Computed values

Within r2SCAN, Pt3Sn2Pb (R32) is found to have a ρ of 13.61 g/cm^3, an average nearest-neighbor distance of 2.734 Å, a lattice constant a of 7.270 Å, a lattice parameter c of 16.48 Å and an average of the 8 shortest interatomic distances from the Pt site of 2.777 Å.